{"compound": "Hg3AsSe4Br", "space_group": "P63mc", "method": "r²SCAN+rVV10", "density-of-states mass of the electrons [mₑ]": 0.37, "electron mass in the lightest direction [mₑ]": 0.19, "electron mass in the heaviest direction [mₑ]": 0.42, "electrons' distance to the next band at their edge [eV]": 0.68, "density-of-states mass of the holes [mₑ]": 6.06, "hole mass in the lightest direction [mₑ]": 0.66}